At the TASK on r2SCAN geometries level, rutile GeO2:Ta (P42/mnm) with Ta_Ge on 2.08% of Ge sites, 7.5×10²⁰ cm⁻³ (regularly spaced neutral dopants, constrained to the pristine r2SCAN cell, no SO coupling) (remark: not checked against measurements; one dopant per cell can't show mixed charge states) shows a number of free carriers per dopant in the host's bands of 0.00.